First-principles data

DFT (PBEsol) predicts that HgAsP (R3m) has a softest optical mode frequency at q = 0 (negative if unstable) of 19.54 1/cm.